With HSE06, we obtain for a (110)-oriented surface of WNbTa2C4 (space group P4mm) (film thickness 6.6 Å) a mean density of states in a window of roughly ±0.2 eV centred on EF of 0.296 states/eV per atom.
Calculations on the (010) surface of monoclinic FeAsO4 (space group P21/c) (12.2 Å film) with PBEsol (remark: not the ground state) yield an EA of 6.12 eV.
Calculations on a neutral aluminum vacancy (next to 4 P) in Al2GaP2Sb (space group Imm2) (calculated in a cell of 30 atoms) with OFR2 yield a theoretical maximum bandgap in the neighbourhood of the Fermi energy of 0.799 eV and a theoretical electronic gap between occupied and empty levels of 0.000 eV.
Calculations on the (010) surface of La3Ni4Ga2 (space group C2/m) (8.4 Å film) with vdW-DF2 yield a theoretical band-gap energy of 0.00 eV.
Calculations on Cu3Zr (space group C2/m) with r2SCAN yield a mean density of states in a window of roughly ±0.4 eV centred on EF of 0.827 states/eV per atom.
Calculations on neutral tin on the sulfur site in SnPb3SSe3 (space group Amm2) (supercell size: 32 atoms, reference: pure elements) with r2SCAN yield a defect formation energy of 2.63 eV.
Calculations on a neutral tantalum vacancy (site 2 of 3) in VTiTa3C5 (space group R3m) (supercell size: 40 atoms, reference: pure elements) with HSE06 (remark: doubtful: it includes the strain energy of another functional's geometry) yield a defect formation energy of 6.02 eV.
With HSE06, we obtain for orthorhombic PbO a theoretical band-gap energy of 2.95 eV. Experimentally, PbO (Pbcm) has a band gap of 2.8 eV (massicot).